Pt3Sn4 [C2/m], (110) surface, 8.0 Å film
functional: r²SCAN
average nearest-neighbour interatomic distance: 2.664 Å
film thickness t from the outermost nuclear positions: 7.121 Å
min. internuclear distance: 2.634 Å

Mg3Y3Cu2Ga [P-62m, hexagonal], (10-10) slab, 12.9-Å-thick slab
functional: r²SCAN
average nearest-neighbour interatomic distance: 2.801 Å
film thickness t from the outermost nuclear positions: 11.47 Å
min. internuclear distance: 2.694 Å

Cr5Ir [P4/mmm], (110) surface, 8.0 Å film
functional: PBEsol
remark: doubtful
average nearest-neighbour interatomic distance: 2.409 Å
film thickness t from the outermost nuclear positions: 5.985 Å
min. internuclear distance: 2.348 Å

Ni2InGa2, (10-10)-oriented slab, thickness: approx. 11 Å, indexing: ordered cell, substitution: Al for outermost Ga
functional: PBEsol
average nearest-neighbour interatomic distance: 2.389 Å
thickness d from the bottommost to the topmost atom: 9.454 Å
nearest-neighbour distance from a substitution site to the rest of the slab: 2.328 Å

MnIr4 [I4/m, tetragonal], (110) slab, 4.2-Å-thick slab
functional: r²SCAN
remark: not the ground state
average nearest-neighbour interatomic distance: 2.546 Å
film thickness t from the outermost nuclear positions: 2.992 Å
min. internuclear distance: 2.544 Å

Sr2In3Bi2 [C2/m, monoclinic], (100) slab, 16.8-Å-thick slab
functional: r²SCAN
average nearest-neighbour interatomic distance: 3.184 Å
film thickness t from the outermost nuclear positions: 15.14 Å
min. internuclear distance: 2.924 Å

TiV3 [Cmcm, orthorhombic], (001) slab, 6.3-Å-thick slab
functional: r²SCAN
average nearest-neighbour interatomic distance: 2.480 Å
film thickness t from the outermost nuclear positions: 4.152 Å
min. internuclear distance: 2.413 Å

In2Ga3AsSb4 [Imm2, orthorhombic], (100) slab, 8.7-Å-thick slab
functional: r²SCAN
average nearest-neighbour interatomic distance: 2.629 Å
film thickness t from the outermost nuclear positions: 7.721 Å
min. internuclear distance: 2.435 Å

Pt5Cu [Cmmm, orthorhombic], (010) slab, 5.8-Å-thick slab
functional: r²SCAN
average nearest-neighbour interatomic distance: 2.687 Å
film thickness t from the outermost nuclear positions: 3.715 Å
min. internuclear distance: 2.687 Å

TiAu4 [I4/m], (100) surface, 9.7 Å film
functional: r²SCAN
average nearest-neighbour interatomic distance: 2.753 Å
film thickness t from the outermost nuclear positions: 8.897 Å
min. internuclear distance: 2.704 Å

BaSrZnAl [R3m], (11-20) surface, 8.9 Å film
functional: r²SCAN
average nearest-neighbour interatomic distance: 2.927 Å
film thickness t from the outermost nuclear positions: 7.234 Å
min. internuclear distance: 2.473 Å

Au3Cu7 [C2/m], (100) surface, 6.6 Å film
functional: r²SCAN
average nearest-neighbour interatomic distance: 2.577 Å
film thickness t from the outermost nuclear positions: 5.179 Å
min. internuclear distance: 2.552 Å

YbSn3, (111) film, about 11 Å thick, with In for the outermost Sn
functional: PBEsol
average nearest-neighbour interatomic distance: 3.203 Å
thickness d from the bottommost to the topmost atom: 8.089 Å
nearest-neighbour distance from a substitution site to the rest of the slab: 3.231 Å

TeSO4 [Ima2, orthorhombic], (100) slab, 9.9-Å-thick slab
functional: HSE06
average nearest-neighbour interatomic distance: 1.639 Å
film thickness t from the outermost nuclear positions: 8.513 Å
min. internuclear distance: 1.450 Å

La4Zn3Ga [R-3m, rhombohedral], (11-20) slab, 10.4-Å-thick slab
functional: r²SCAN
average nearest-neighbour interatomic distance: 3.154 Å
film thickness t from the outermost nuclear positions: 8.114 Å
min. internuclear distance: 3.082 Å

Sc2Pt5Zn, (100)-oriented slab, thickness: approx. 8 Å, indexing: ordered cell, substitution: Rh for outermost Pt
functional: PBEsol
average nearest-neighbour interatomic distance: 2.610 Å
thickness d from the bottommost to the topmost atom: 7.589 Å
nearest-neighbour distance from a substitution site to the rest of the slab: 2.499 Å